Calculated properties

- W(CO)₆ on hydroxyl-covered monoclinic HfO₂ (1̄11) with μ1-OH, bridging OH and H₂O densities of 2.3, 2.3 and 2.3 nm⁻², respectively, molecular adsorbate, areal density 0.76 nm⁻²: r2SCAN+rVV10 (remark: not checked against measurements) adsorption energy (negative if bound) -0.68 eV
- SO₂Cl₂ on α-cristobalite SiO₂(101) with 4.9 single silanols per nm², molecular adsorbate, areal density 0.61 nm⁻²: HSE06-D3//r2SCAN+rVV10 (remark: the same calculation in r2SCAN+rVV10 missed its lab check) adsorption energy (negative if bound) -0.55 eV
- CH₃CHCHC(CH₃)O on the (110) surface of molybdenum: RPBE//rev-vdW-DF2 (remark: the same calculation in rev-vdW-DF2 missed its lab check) adsorption energy (negative if bound) -1.27 eV, formation energy (against CH4(g), H2O(g) and H2(g)) 4.69 eV
- β-Si₃N₄(0001) with 6.0 F and 6.0 NH per nm² and adsorbed NF₃, molecular adsorbate, areal density 0.67 nm⁻²: RPBE-D3//r2SCAN+rVV10 (remark: not checked against measurements) adsorption energy (negative if bound) -0.13 eV
- SiH2(NHtBu)2 adsorbed on Si(100)-(2×1), with one H on each dimer atom, molecular adsorbate, areal density 0.42 nm⁻²: HSE06-D3//r2SCAN+rVV10 (remark: not checked against measurements) adsorption energy (negative if bound) -0.66 eV
- InEt3 adsorbed on bare Cu(111), coverage 0.67 per nm², intact: r2SCAN+rVV10 (remark: this method missed its lab check; at best metastable, as a reacted form is lower in r2SCAN+rVV10) adsorption energy (negative if bound) -1.53 eV
- Ru(C6H6)(chd) adsorbed on Ru(0001) precovered with 7.5 O per nm², 1.59 nm² cell, chd: 1,3-cyclohexadiene: RPBE//rev-vdW-DF2 (remark: the same calculation in rev-vdW-DF2 missed its lab check on clean surfaces) adsorption energy (negative if bound) 0.63 eV, change in adsorption energy from the clean surface (positive if weaker) 0.43 eV
- GaMe3 adsorbed on fluorinated α-Al2O3(0001), with 15.3 bridging F per nm², molecular adsorbate, areal density 0.73 nm⁻²: rev-vdW-DF2//r2SCAN+rVV10 (remark: not checked against measurements) adsorption energy (negative if bound) -0.33 eV
- B-precovered Ir(111) (21.3 B per nm²) with adsorbed BH₃, supercell area of 1.03 nm²: r2SCAN+rVV10//rev-vdW-DF2 (remark: the same calculation in rev-vdW-DF2 missed its lab check on clean surfaces; the surface itself rearranges; the search may have missed a lower arrangement of the layer) adsorption energy (negative if bound) -2.39 eV, change in adsorption energy from the clean surface (positive if weaker) 0.83 eV
- ZrCp(NMe2)3 adsorbed on bare cubic TaN(100), distorted, coverage 0.65 per nm², intact: vdW-DF2 (remark: the same calculation in r2SCAN+rVV10 missed its lab check; the thin slab distorts; the surface is metastable, as it has a lower form) adsorption energy (negative if bound) -2.51 eV